First-principles data

When a pair made of an O vacancy and a substitutional S impurity at the O site (V_{O}–S_{O}) in monoclinic hafnium dioxide (charge 0, on the O site with 3 Hf at 2.04 to 2.14 Å) is calculated with r²SCAN (remark: such values missed their lab check, which had only other elements; the frozen core may make Hf's shifts 10 to 20% too large), the initial-state Hf 4f binding-energy shift from the perfect crystal (one atom 2.0 Å from the defect's centre) is -0.48 eV, the initial-state Hf 4f binding-energy shift from the perfect crystal (one atom 2.1 Å from the defect's centre) is -0.04 eV, the initial-state Hf 4f binding-energy shift from the perfect crystal (one atom 2.6 Å from the defect's centre) is 0.10 eV, the initial-state Hf 4f binding-energy shift from the perfect crystal (one atom 3.0 Å from the defect's centre) is -0.08 eV, the initial-state Hf 4f binding-energy shift from the perfect crystal (one atom 3.7 Å from the defect's centre) is 0.17 eV and the initial-state Hf 4f binding-energy shift from the perfect crystal (one atom 4.1 Å from the defect's centre) is 0.14 eV.